At the PBEsol level, the Al3 Co1 Ru2(100) surface in Cmmm (t_film = 8.3 Å) shows a density of states within about 0.2 eV of the Fermi energy of 0.935 states/eV per atom.
At the PBEsol level, the (100) surface of LiFeP in P4/nmm (7.3 Å film) (remark: doubtful) shows a density of states within about 0.2 eV of the Fermi energy of 0.825 states/eV per atom.
According to PBEsol, the Co1 Cu1 Sn2(10-10) surface in P-3m1 (t_film = 13.8 Å) has a density of states within about 0.2 eV of the Fermi energy of 0.693 states/eV per atom.
At the PBE level, the Ge1 Zr1(10-10) surface in P6₃/mmc (t_film = 9.9 Å) (remark: doubtful) shows a density of states within about 0.2 eV of the Fermi energy of 0.293 states/eV per atom.
According to RPBE, Hf1 Nb1 S4 in P2/m has a density of states within about 0.2 eV of the Fermi energy of 0.388 states/eV per atom.
At the vdW-DF-C09 level, the FeB-type TiSi(100) surface in Pnma (t_film = 6.5 Å) (remark: doubtful) shows a density of states within about 0.2 eV of the Fermi energy of 0.569 states/eV per atom.
At the PBE level, the Cu1 Ir2(101) surface in I4/mcm (t_film = 8.8 Å) shows a density of states within about 0.2 eV of the Fermi energy of 1.088 states/eV per atom.
According to r2SCAN, a (100) film of La1 Sc1 Te1 (thickness: approx. 9 Å, indexing: ordered cell, substitution: Nb for outermost Sc) has a density of states within about 0.2 eV of the Fermi energy of 0.981 states/eV per atom.
According to LDA, the (100) surface of MgAl2 in Cmcm (4.2 Å film) (remark: doubtful) has a density of states within about 0.2 eV of the Fermi energy of 0.401 states/eV per atom.
At the r2SCAN level, the C40 NbSi₂(0001) surface in P6₄22 (t_film = 4.4 Å) shows a density of states within about 0.2 eV of the Fermi energy of 0.552 states/eV per atom.
At the LDA (VWN) level, the Al3 Lu1(0001) surface in P6₃/mmc (t_film = 4.6 Å) (remark: doubtful) shows a density of states within about 0.2 eV of the Fermi energy of 0.476 states/eV per atom.
According to LDA, the (010) surface of RuRhCoAl3 in Amm2 (6.2 Å film) has a density of states within about 0.2 eV of the Fermi energy of 0.812 states/eV per atom.
At the revPBE level, the body-centered cubic Mo(110) surface (t_film = 13.4 Å) shows a density of states within about 0.2 eV of the Fermi energy of 0.826 states/eV per atom.
At the PBEsol level, the Ir1 Ru1 Sn1 Zn1(110) surface in P4mm (t_film = 4.4 Å) shows a density of states within about 0.2 eV of the Fermi energy of 1.068 states/eV per atom.
According to r2SCAN, the Co1 Cu1 Ni1(11-20) surface in P3m1 (t_film = 6.2 Å) has a density of states within about 0.2 eV of the Fermi energy of 0.711 states/eV per atom, a spin polarization near EF of -61.60 % and a maximum spin magnetic moment on a single atom of 2.086 Bohr magnetons.
At the r2SCAN+D3(BJ) level, a sheet of Se3 Te1 Ti1 Zr1 in Pm (3-layer slab) (remark: doubtful: differences from other cells or methods may come from unequal k-meshes, smearings or other settings) shows a density of states within about 0.2 eV of the Fermi energy of 0.162 states/eV per atom.